Simulation summary

Crystal & Symmetry & System & Functional & Density of states within about 0.4 eV of the Fermi level [states/eV per atom] \\
\hline
TiCu2Al & Fm-3m & - & SCAN & 0.389 \\
Y3Zn4Ga4 & C2/m & - & HISS & 0.183 \\
barium copper nitride Ba$_{2}$CuN$_{2}$ & I4/mmm & neutral point defect V$_\text{Cu}$, supercell size: 25 atoms & r2SCAN & 0.768 \\
Zn-Al compound Zn$_{7}$Al & C2/m & - & HISS & 0.275 \\
Y$_{8}$As$_{3}$Te$_{4}$S & R$\bar{3}$m & point defect Cl$_\text{Te}$ (site 2 of 2), 12.5% Cl substitution & LDA & 0.409 \\
barium strontium aluminum oxide Ba$_{2}$SrAlO & P4/mmm & - & r2SCAN & 0.642 \\
Ta-Cu compound TaCu$_{3}$ & P4/mmm & - & r2SCAN & 0.568 \\
Ni$_{6}$SiS$_{2}$ & I4mm & point defect Al$_\text{Si}$, 1 out of 4 & r2SCAN+SOC & 0.600 \\